First-principles data

r2SCAN-D4//ωB97X-D3(BJ) run on the gas-phase oxygen transfer RuH2(PF3)3 + N2O → RuH2(O)(PF3)3 + N2 (remark: the same calculation in ωB97M-V missed its lab check on activation energies; a far lower saddle may exist) finished: enthalpy of the activated complex at 298 K relative to the separated-reactant asymptote (triplet route, elementary step 2 of 2) = 117.7 kJ/mol
HSE06 run on 2H-AlN, gold replacing aluminum (Au_Al), charge +2, spin 1, about C3v symmetry, nucleus: N with 3 Al at 1.89 to 1.92 Å and 1 Au at 2.09 Å, with the most spin, mean of 3 alike finished: p-orbital spin population in the atom's PAW sphere = 0.289 electrons
rev-vdW-DF2//r2SCAN+rVV10 run on hydroxylated rutile SnO2(110), with 4.7 terminal OH and 4.7 bridging OH per nm², reaction O-H* + Si2Cl6 → O-Si(SiCl3)Cl2* + HCl (first ligand exchange; SiCl3 = trichlorosilyl), 1.29 nm² cell (remark: not checked against measurements; sensitive to the slab's thickness) finished: reactant adsorption energy (negative if bound) = -0.41 eV, reaction energy after desorption of the gaseous product, relative to the separated reactants = -0.36 eV, E_rxn at the most stable site found (separated products vs. separated reactants) = -0.51 eV, E_rxn with the gaseous product still adsorbed, relative to the separated reactants = -0.49 eV, energy required to desorb the gaseous product = 0.13 eV
r2SCAN with HSE06 band edges run on Ga7AlAs8 (space group F-43m), Hf on Ga's site, an ordered alloy, on the 24g site with 4 As neighbours at a mean 2.46 Å, in the growth that favours it most, with chemical potentials relative to the elements of -1.46 eV for Hf and -0.06 eV for Ga (remark: not checked against measurements) finished: formation energy (charge +1, Fermi level at VBM) = 1.22 eV, formation energy (charge 0, Fermi level at VBM) = 2.51 eV, formation energy (charge -1, Fermi level at VBM) = 4.32 eV, formation energy with the Fermi level at midgap = 1.96 eV
HSE06 on r2SCAN geometries run on amorphous In-Ga-Zn oxide (In:Ga:Zn = 5:1:6), O atom (bonded to 3 In and 1 Zn; 3.58 Å from the defect) at interstitial H (charge +1; as a hydroxyl; nearest metals In at 2.4 Å, Zn at 2.5 Å, In at 2.6 Å, In at 2.7 Å and In at 3.0 Å) (remark: such values missed their lab check; a learned potential made the glass) finished: C_Q (e²qQ/h) of ¹⁷O = 2.65 MHz
HSE06 run on corundum (Al2O3), zinc–silicon complex (Zn_Al–Si_Al), charge +1, spin 1/2, about C1 symmetry, nucleus: O with 3 Al at 1.86 to 1.95 Å and 1 Zn at 2.07 Å, with the most spin finished: ¹⁷O principal hyperfine coupling constant (smallest in magnitude) = 6.68 MHz, intermediate-magnitude principal value of the ¹⁷O hyperfine tensor = 6.76 MHz, largest-magnitude principal value of the ¹⁷O hyperfine tensor = -95.2 MHz, core-polarization contribution to the ¹⁷O isotropic hyperfine coupling constant = 28.4 MHz
r2SCAN on HSE06 geometries run on monoclinic HfO2, copper–yttrium complex (Cu_i–Y_Hf), charge +1, spin 1/2, about C1 symmetry, nucleus: O with 1 Cu at 1.90 Å, 2 Hf at 2.13 to 2.14 Å and 1 Y at 2.30 Å, 1.9 Å from the atom with the most spin (remark: the sign means little, as η is near 1) finished: ¹⁷O NQCC = -4.16 MHz
r2SCAN+rVV10 run on amorphous-phase MgSiO3, one N2 molecule, at one cell's lowest site, centred 2.3 Å from the nearest atom of the undisturbed glass, closest contact N to Mg 2.39 Å, at rest (remark: a learned potential made the glass; bonds of the glass change) finished: net AIM charge on the molecule = -0.07 e, bond length of the molecule = 1.112 Å, maximum atomic displacement of the glass = 1.41 Å, energy cost of deforming the glass = 0.25 eV, locked-in strain energy following removal of the guest species = 0.10 eV
r2SCAN ΔSCF on r2SCAN+rVV10 geometries run on bare wurtzite ZnO(10-10), Cl atom (in Cl3Si; bonded to Si, and to Zn of the surface; Cl-Si 2.17 Å, Cl-surface Zn 2.42 Å) of the adsorbed product of the step Si2Cl6 → SiCl3* + SiCl3* (SiCl3 = trichlorosilyl), coverage 0.75 per nm² (remark: not checked against measurements; the product may have lower forms) finished: Cl 2p3/2 binding energy minus that of Cl bonded to Si in gaseous Si2Cl6 = -1.59 eV, initial-state contribution to the chlorine 2p3/2 chemical shift from chlorine bonded to silicon in Si2Cl6 vapour = -0.12 eV, Cl 2p3/2 core-level shift minus its initial-state part, relative to Cl bonded to Si in gas-phase Si2Cl6 = -1.47 eV
ωB97M-V/C-PCM//B3LYP-D4 run on aqueous cleavage of the Si-N bond of Si(OPO(OH)2)(OH)2-NHSiH3 (a cluster model of nitride in phosphoric acid) by OH⁻ with N(CH3)4⁺, 3 further explicit waters, etchant at 1 mol/L, its parts already together, associative path (remark: this method missed its lab check; ωB97M-V's Si-N barriers are far below those from measured etch rates) finished: ΔG‡ at 25 °C (maximum rise in G from the reactants or any prior minimum) = 79.6 kJ/mol, log10 of the per-bond transition state theory rate in s⁻¹ at 25 °C with 1 M preformed etchant complex = -1.1
optB88-vdW//rev-vdW-DF2 run on CH3CH2OH* + F* → CH3CH2O* + HF* on Rh(111) predosed to 9.9 F per nm², 1.01 nm² cell (remark: the same calculation in rev-vdW-DF2 missed its lab check on clean surfaces' barriers; it binds differently on the clean surface) finished: transition-state energy relative to that on the clean surface, both referenced to the gas phase = 0.37 eV
HSE06 run on zinc-blende SiGe (space group F-43m), Ta on Si's site, an ordered alloy, charge 0, spin 1/2, about D2d symmetry, nucleus: Ge with 4 Si at 2.40 Å, 8.21 Å from the atom with the most spin, mean of 8 alike (remark: the isotropic part lacks core polarization) finished: germanium-73 hyperfine tensor eigenvalue closest to zero = -0.47 MHz, ⁷³Ge hyperfine principal value A2 (ordered by magnitude) = -0.48 MHz, ⁷³Ge principal hyperfine coupling constant (largest in magnitude) = -0.54 MHz
PBEsol on r2SCAN geometries run on V2N (space group P-31m, No. 162), yttrium diffusion by exchange with a vacancy, on V's site, paired with a vacancy of V (remark: not checked against measurements; activation energies built on it missed their lab check) finished: Em along [001] = 3.46 eV, upper bound on the migration barrier for three-dimensional diffusion = 3.51 eV, maximum saddle-point energy of the dopant-moving jumps, with the lowest dopant–vacancy pair as zero = 1.71 eV
HSE06 run on oxygen vacancy in amorphous indium–hafnium–zinc oxide (In:Hf:Zn atomic ratio 3:1:2), mean over 3 sites with 4 In around the O site (remark: a learned potential made the glass; probably too shallow; leaves out levels buried in the valence band; some of its traps are shallow in r2SCAN, and may ionise in a larger cell) finished: occupied KS defect level relative to the CBM, charge state 0 = -1.53 eV
DD-PBE0 on HSE06 geometries run on monoclinic ZrO2 (space group P21/c), Ta on Zr's site next to interstitial H, charge +1, spin 1/2, about C1 symmetry, nucleus: Zr with 7 O at 2.05 to 2.25 Å, 3.4 Å from the atom with the most spin (remark: not checked against measurements; this charge is never the stable one) finished: CQ(⁹¹Zr) = -25.2 MHz
HSE06 run on MgZn7Se8 (space group F-43m), Sr on Mg's site, an ordered alloy finished: single stable charge state of the dopant = 0.00 e
r²SCAN run on Zr substituted on the Co sublattice at the Si-terminated CoSi2(111) ‖ Ta-terminated WC-type TaN(0001) coincidence interface, most stable site, one solute atom per 0.86 nm², matched at 7:12 surface cells, rotated by 10.9°, TaN strained by -2.2% and -2.2% (remark: an idealized interface, with no sites tried inside the TaN) finished: distance from the Zr solute to the nearest Si atom = 2.59 Å, distance from the Zr solute to the nearest Ta atom = 2.87 Å, distance from the Zr solute to the nearest Co atom = 3.24 Å, Zr solute charge from Bader analysis = 1.36 e, local magnetic moment of the Zr solute from Hirshfeld analysis = 0.00 Bohr magnetons, Voronoi atomic volume of segregated Zr = 17.3 Å³
rev-vdW-DF2 run on reaction ZrCp2Cl2* + H* → ZrCpCl2* + CpH* on Si-terminated ZrSi2(021) (axes c < a < b) (remark: the barrier may be far too high, as the path may not begin at the reactant's lowest pose; DFT didn't follow the whole path) finished: r(Zr···C) of the scissile bond in the transition structure = 2.62 Å, carbon-hydrogen distance in the activated complex (bond being formed) = 1.64 Å, magnitude of the imaginary vibrational wavenumber at the saddle point, slab kept rigid = 658 1/cm, transition-state net Bader charge of the adsorbate = -0.51 e, ZPE correction to the forward barrier = -0.10 eV
r²SCAN run on interstitial C at the (112)[1-10] symmetric tilt grain boundary in θ-CuAl2, one solute atom per 0.83 nm² (remark: not checked against measurements; may depend strongly on the coverage; the fracture surfaces are metastable) finished: Rice-Wang change in cleavage work per impurity atom (negative when embrittling), impurity at its minimum-energy site on either cleaved surface = -0.21 eV, change in the Griffith work of interfacial separation due to the solute (most stable site on either fracture surface) = -0.04 J m-2, ΔE_seg,surf vs interstitial site in bulk CuAl2, most stable site on either fracture surface, negative if bound = -0.50 eV
r2SCAN on HSE06 geometries run on HfZrO4 (space group Pc, No. 7), scandium–gallium complex (Sc_Hf–Ga_Hf), polar orthorhombic phase, Hf and Zr in alternate (001) planes, charge -1, spin 1/2, about C1 symmetry, nucleus: Sc with 7 O at 2.05 to 2.41 Å, part of the defect, 2.41 Å from the atom with the most spin (remark: this charge is never the stable one) finished: spin-up minus spin-down electron count in the atom's Voronoi cell = -0.008 electrons
HSE06//r2SCAN+rVV10 run on GeO2(110) (rutile, initially clean) + 8.4 HF(ads) per nm², removal of one surface atom as GeF4(g), 1.07 nm² cell (remark: not checked against measurements; an upper bound; sensitive to the slab's thickness) finished: ΔE_rem (minimum over sites found, any ligands supplied by the surface) = 2.34 eV
transition-state theory on HSE06-D3(BJ)//r2SCAN+rVV10 with a ωB97M-V cluster correction run on Si(110) surface with each topmost Si atom bonded to one H atom, etch step (*Si)(*SiH)Si(OH)2 + HF(g) → (*Si)SiF(OH)2 + *SiH2 (HF breaking the Si-Si chain bond; once the site has reacted with 1 H2O), 1.25 nm² cell (remark: r2SCAN+rVV10 missed its lab check on barriers) finished: log10(r/s⁻¹) for barrier crossing per vacant site from the gas at 1 Torr and 25 °C = -18.0, log10(r/s⁻¹) for barrier crossing per vacant site from the gas at 1 Torr and 250 °C = -9.1, log10(r/s⁻¹) for barrier crossing per vacant site from the gas at 1 Torr and 600 °C = -4.3, base-10 logarithm of the first-order rate constant in s⁻¹ for reaction of the adsorbed reactant at 25 °C = -15.5, base-10 logarithm of the first-order rate constant in s⁻¹ for reaction of the adsorbed reactant at 250 °C = -3.5, base-10 logarithm of the first-order rate constant in s⁻¹ for reaction of the adsorbed reactant at 600 °C = 3.0
G0W0@ωB97X-D3(BJ)//ωB97X-D3(BJ) run on gaseous HfCl3(NiPr2), name: trichloro(diisopropylamido)hafnium (remark: not checked against measurements) finished: IE of occupied level 19, numbered from the top with degenerate levels merged = 20.4 eV, IE of occupied level 20, numbered from the top with degenerate levels merged = 22.8 eV, IE of occupied level 21, numbered from the top with degenerate levels merged = 23.5 eV, IE of occupied level 22, numbered from the top with degenerate levels merged = 24.3 eV, IE of occupied level 23, numbered from the top with degenerate levels merged = 25.4 eV, IE of occupied level 24, numbered from the top with degenerate levels merged = 28.0 eV
r2SCAN+rVV10 run on tetragonal (P42/nmc) HfO2 with Mg on 3.12% of the cation sites and Mo on 3.12% of the cation sites, stress-free, one quasi-random Hf30MgMoO64 cell finished: volume per cation site = 33.01 Å³